Calculated properties

Q: What does r²SCAN+rVV10 give for Ni₂CoTe₃ [P2₁/m]?
A: The occupation n_5p per Te atom is 4.3 and the occupied Te 5p band center relative to the Fermi level is -3.67 eV.